According to mBEEF, Y2SbTe (R3m, rhombohedral) has a volume of 29.9 Å³/atom. At the DFT-r2SCAN level, TiCoAl (I4mm, tetragonal) shows a volume of 13.4 Å³/atom. According to SevenNet-l3i5 (machine-learned potential), Ba3La4Se9 (R3, rhombohedral) has a volume of 36.5 Å³/atom. At the DFT-PBEsol level, SrGa3Al (I4mm, tetragonal) shows a volume of 20.8 Å³/atom.